DFT results

ωB97X-D3(BJ) run on gas-phase abstraction reaction of H atoms with MoI4 to give MoI3 and HI finished: charge on Mo in the first product from Hirshfeld population analysis = 0.35 e, r_H–I (new bond in product 2) = 1.61 Å, Mayer bond order between the newly bonded H and I atoms in the second product = 0.99
r2SCAN ΔSCF on r2SCAN+rVV10 geometries run on bare W(110) surface, surface W atom (bonded to 10 W, and to Mo and Cl of the adsorbate; 0.1 Å above the adsorbate-free surface's top heavy atom; one of 4 alike) beside the adsorbed product of the step MoCl4* → MoCl3* + Cl* (earlier: MoCl5 dissociates at its bond to Cl), adsorption density 0.88 nm⁻² (remark: its lab check passed, but had no case like this; the product may have lower forms) finished: Fermi-referenced W 4f7/2 XPS binding energy calibrated to a single measured peak = 31.33 eV, W 4f7/2 binding energy shift relative to the substrate peak = -0.06 eV, initial-state contribution to the W 4f7/2 core-level shift relative to the substrate peak = -0.02 eV, core-hole screening contribution to the W 4f7/2 BE shift relative to the substrate signal = -0.04 eV
PBE0-D3(BJ)//ωB97X-D3(BJ) run on electron-attachment-induced fragmentation of vapor-phase CI4 into CI3⁻ and neutral I (remark: not checked against measurements) finished: 0 K thermochemical limit for the reaction = -0.82 eV
rev-vdW-DF2 run on the reaction Pt(CH2CHCH2)2(g) + SiH2I2(g) → PtSi(s) + 2 CH3CHCH2(g) + I2(g) (remark: this method missed its lab check, putting depositions too far uphill) finished: electronic reaction energy ΔEr = -2.08 eV, reaction Gibbs energy at 200 °C with all gaseous species at partial pressures of 1 bar = -2.72 eV, reaction Gibbs energy at 300 °C with all gaseous species at partial pressures of 1 bar = -2.87 eV, reaction Gibbs energy at 400 °C with all gaseous species at partial pressures of 1 bar = -3.03 eV
optB88-vdW//rev-vdW-DF2 run on reaction TiNI* + H* → TiN* + HI* on N/Ti-terminated TiN(100) (remark: this method puts whole depositions too far uphill) finished: reaction energy with each species adsorbed separately = 2.30 eV
ωB97X-D3(BJ) run on gaseous AlS⁻, singlet, anion of: aluminium monosulfide finished: net Hirshfeld charge on the Al atom = -0.26 e, net Hirshfeld charge on the S atom = -0.74 e
DD-PBE0 on HSE06 geometries run on InGaZnO4 (indium gallium zinc oxide) in P2/m, vacancy–H defect pair (V_In–H_i), Ga and Zn ordered in rows, charge -1, spin 1/2, on the In site with 6 O at a mean 2.19 Å, about Cs symmetry, nucleus: Ga with 5 O at 1.87 to 2.20 Å, 4.63 Å from the atom with the most spin, mean of 2 alike finished: ⁶⁹Ga quadrupole coupling constant = -8.01 MHz, site spin magnetisation (Voronoi-cell integration) = 0.000 electrons
r2SCAN ΔSCF run on metal-insulator-metal stack (monoclinic HfO2(001), Ti3AlC(001) electrodes), O atom (bonded to 3 Hf at 2.05 to 2.19 Å and 1 La at 2.55 Å; bonded to the added La; 4.2 Å into the monoclinic HfO2(001) from the electrode's outer plane) at La on Hf's site (2.8 Å into the monoclinic HfO2(001) from the electrode's outer plane) in a stack (remark: atoms' shifts narrowly missed their lab check; one small model of the interface; the stack's own moments are left out; the oxide's binding energies are probably too high) finished: XPS binding energy of O 1s with respect to the Fermi level, calibrated to a single experimental line = 531.65 eV
r²SCAN run on a-GaZnO (Ga:Zn = 1:1), O atom (bonded to 2 Ga and 1 Zn; 3.45 Å from the defect) at an O vacancy (charge 0; the missing O was bonded to 1 Ga and 2 Zn; nearest metals Ga at 1.4 Å, Zn at 1.6 Å, Zn at 2.2 Å, Ga at 3.1 Å and Ga at 3.5 Å) (remark: not checked against measurements; a learned potential made the glass; with the core hole its sign may differ) finished: initial-state O 1s binding energy relative to the average for oxygen in the defect-free film = 0.07 eV, O 1s binding energy shift without final-state effects, relative to the same atom in the absence of the defect = -0.06 eV
r2SCAN + Landauer transport run on F impurity in the coherent twin boundary (Σ3 [1-10](111) symmetric tilt) of FCC Rh, taking the place of rhodium atoms, 3.2 solute atoms per square nanometre (remark: this method missed its lab check on pure metals' clean boundaries; may not be converged) finished: excess specific resistance relative to the clean boundary = 0.228 fΩ m², specific resistance = 0.301 fΩ m², electron reflection coefficient R (mean) = 40.0 %, area-normalised Landauer conductance, G/A = 1.327 ×10¹⁵ S/m²
r2SCAN+rVV10 run on a single Ni adatom on bare GaN(10-10) (remark: this method missed its lab check on metal adatoms; functionals disagree on its spin) finished: adsorption energy relative to the free atom (negative = bound) = -2.781 eV
CCSD(T)//ωB97X-D3(BJ) run on gaseous NiPr, name: isopropylnitrene (remark: not checked against measurements; spin-contaminated) finished: vertical EA = 0.03 eV
r2SCAN+rVV10 with PBEsol's Born charges and ε∞ run on Ruddlesden-Popper-type Sr3Ti2O7 with zirconium substituting for 1 of the titanium atoms in 2 formula units, stress-free, space group C2, the ideal Ruddlesden-Popper cell's axes a ≤ b, single domain at 0 K and fixed strain (remark: this method missed its lab check; functionals disagree over twofold along one direction; the cell is polar, so this may be a frozen ferroelectric's response) finished: smallest principal static dielectric constant εs,min = 27.1, intermediate principal value of the static permittivity tensor = 194, static dielectric constant κ along the highest-permittivity principal axis = 197
r2SCAN-D4//ωB97X-D3(BJ) run on cleavage of the GeCl2(OSiH3)–Cl bond in gas-phase GeCl3(OSiH3) (remark: not checked against measurements) finished: BDE(0 K) = 3.79 eV
PBEsol ΔSCF on r2SCAN+rVV10 geometries run on bare Ir(111) surface, N atom (in C2H6NSi; bonded to 2 C and Si) of reacted SiH3(NMe2) (split into C2H6NSi (on Ir) and 3 × H (on Ir)), adsorption density 0.98 nm⁻² (remark: not checked against measurements; other products may be lower) finished: core-level N 1s binding-energy shift (relative to N bonded to 2 C and Si in gaseous SiH3(NMe2), after adding the adsorbate-free surface's work function) = -0.13 eV
PBE0-D3(BJ)//ωB97X-D3(BJ) run on gaseous GeClI, name: chloroiodogermylene (remark: not checked against measurements) finished: IP_ad = 9.34 eV, electron affinity E(optimized neutral) − E(optimized anion) = 1.71 eV
ωB97M-V//ωB97X-D3(BJ) run on gaseous TiOBr2, name: dibromooxotitanium finished: Br 4p component of the MO emptied upon vertical ionization = 93 %, O 2p component of the MO emptied upon vertical ionization = 7 %, root-mean-square orbital radius r_rms of the electron removed by vertical ionization = 2.3 Å
LC-ωPBE-D3(BJ)/SMD//B3LYP-D4 run on Si-N bond breaking by H2O (H2SO4-assisted, aqueous, Si3N4 cluster model Si(NH2)3-NHSiH3), 1 M pre-complexed etchant, +3 explicit H2O, associative route (remark: this method missed its lab check; in ωB97M-V/SMD it lies below a neighboring minimum, so is no barrier from that side) finished: relative Gibbs energy of TS2 (hydrogen transfer, 25 °C, separated reactants as zero) = -75.2 kJ mol⁻¹, G(TS5) − G(separated reactants) for H transfer at 25 °C = -120.2 kJ mol⁻¹
rev-vdW-DF2 run on conversion of adsorbed CH3N(CH2)CHCN(CH3)CH3 and adsorbed oxygen into adsorbed CH3N(CH)CHCN(CH3)CH3 and adsorbed OH on Co(0001) (remark: not checked against measurements) finished: reaction energy with each species adsorbed separately = 0.20 eV
r2SCAN+rVV10 run on regular Si-N bond near the interface of Si2N2O on Si(001), 2.2 Å into the amorphous Si2N2O from interface 1, total charge 0, reaction: Si-N + HF → Si-F + H-N (remark: one path at one site in one model; the bonds that change differ from those named; may include a change elsewhere in the stack; not checked against measurements) finished: ΔEIS vs. neutral site + HF(g) = 0.58 eV, FS energy referenced to the separated reactants, neutral site and gas-phase HF = -1.24 eV
r²SCAN run on Al-Sc compound Al3Sc in Pm-3m, glide on (111) with slip vector 1/6[11-2], cut between adjacent atomic planes with a spacing of 2.36 Å finished: magnitude of the slip vector = 1.668 Å
PBE0-D3(BJ)//ωB97X-D3(BJ) run on gas-phase formation of Zn(HCOO)(CH3) and CH4 from Zn(CH3)2 and HCOOH by protonolysis finished: ΔH_rxn at 298 K = -117.3 kJ mol⁻¹
r2SCAN-D4/SMD//B3LYP-D4 with no outer waters run on aqueous conversion of [Sc(C2O4)(H2O)5]⁺ (capped trigonal prismatic, singlet, ligand bound by 2 carboxyl O) to [Sc(C2O4)(H2O)4]⁺ (octahedral, singlet, ligand bound by 2 carboxyl O), balanced by liquid water; ligand, in any protonation state: oxalate (remark: not checked against measurements) finished: ΔG° at 25 °C = 7.2 kJ mol⁻¹
RPBE on rescaled r2SCAN geometries run on Nb in Im-3m, freestanding 0.66 nm thick membrane with (100) surface orientation, made, 4 ML, T = 300 K, I ∥ [011] (remark: not checked against measurements; functionals differ widely on its moments) finished: G_ball/W = 9.19 G₀/nm, Sharvin conductance per unit area = 1.07 ×10¹⁵ S/m², Sharvin conductance per unit area relative to the bulk value = 0.581, fraction of bulk conductivity at the same constant scattering time = 0.371, percentage of ballistic conductance carried by majority-spin electrons = 55 %
DD-r2SCAN run on 4H-SiC, Pt on the Si site (Pt_Si), Si_h site, net magnetic moment 3 μB when the charge is -1 and 2 μB when it is -2 (remark: such values missed their lab check) finished: photon energy of vertical emission on electron capture at charge -1, if radiative = 0.40 eV, Franck-Condon photoionization energy for electron release from charge -2 = 0.92 eV, vertical transition energy for radiative hole capture, initial charge state -2 = 2.58 eV, vertical absorption energy for exciting a valence band electron to the defect at charge -1 = 3.11 eV
r²SCAN run on amorphous indium gallium zinc oxide with an atomic ratio of In:Ga:Zn = 5:1:6, O atom (bonded to 2 In and 1 Ga; 3.99 Å from the defect) at an O vacancy (charge +2; the missing O was bonded to 4 In; nearest metals In at 1.7 Å, In at 2.1 Å, In at 2.3 Å, In at 2.5 Å and Zn at 3.2 Å) (remark: such values missed their lab check; a learned potential made the glass; includes a lasting rearrangement of the glass) finished: C_Q(¹⁷O) = 3.75 MHz, EFG asymmetry parameter η = 0.30
optB88-vdW//rev-vdW-DF2 run on reaction Ni(acac)2* → Ni(CH3C(O)CC(CH3)O)(acac)* + H* on Al/Ni-terminated NiAl(110) precovered with 2.4 CH3 per nm², 1.64 nm² cell, acac: acetylacetonate (remark: the same calculation in rev-vdW-DF2 missed its lab check on clean surfaces' barriers; any barrier to entering the layer is left out) finished: energy of the activated complex relative to the reactant in the gas phase = 0.04 eV
r2SCAN+rVV10 run on polar orthorhombic (Pca21) Hf0.5Zr0.5O2 with Ca on 3.12% of the cation sites and compensating vacancies on 1.56% of the O sites, (001) film at +3% biaxial strain, one quasi-random Zr16Hf15CaO63 cell finished: effective number of nearest neighbors of O = 3.2, average length of bonds to O = 2.150 Å
rev-vdW-DF2 run on antiparallel bilayer of CdI2-type ZnCl2 on H-MoTe2 in AbA AcB stacking, stacking order: bottom → top, anions: uppercase, in-plane lattices: strained to match (remark: not checked against measurements) finished: electrostatic potential jump from the vacuum below to the vacuum above = 78.6 mV
transition-state theory on HSE06-D3(BJ)//r2SCAN+rVV10 run on β-Si3N4(0001) with 6.0 OH and 6.0 NH per nm², reaction O-[C3H9Si]* + MoCl5 → O-MoCl4* + [C3H9Si]Cl at a full inhibitor layer of (dimethylamino)trimethylsilane (bound by SiMe3(NMe2) + H* → SiC3H9* + C2H7N; 2.0 per nm²), less one molecule per cell,, 1.50 nm² cell, gas at 10 Pa (remark: not checked against measurements; an unconfirmed saddle; its electronic state is in doubt; the slab has a lower form; with estimated vibrations) finished: log10 of the site-normalised net rate (s⁻¹) at 250 °C, parallel reactions not considered = -22.7, log10 of the site-normalised net rate (s⁻¹) at 400 °C, parallel reactions not considered = -17.2, log10 of the site-normalised net rate (s⁻¹) at 550 °C, parallel reactions not considered = -14.1
r2SCAN + T-matrix run on zinc-blende GaAs in F-43m, H at an interstitial site (H_i), charge state -1 (remark: not checked against measurements; the defect's scattering is probably a little low; a weak resonance can come from the cell's size) finished: frequency of resonant phonon scattering = 1.7 THz
r2SCAN+rVV10 on rev-vdW-DF2 geometries run on single Al atom on free-standing monolayer 1H-TaS2 with a single Ta vacancy (remark: this method missed its lab check; noisy, as this method makes the sheet falsely magnetic) finished: binding energy at the global-minimum site with respect to the free atom, positive if bound = 7.53 eV, saddle-point energy for passing through, measured from the free-atom limit = -7.54 eV, energy at the most stable site relative to an adatom on the pristine sheet = -4.13 eV, transition-state energy for passing through the sheet, relative to an adatom on the pristine sheet = -4.14 eV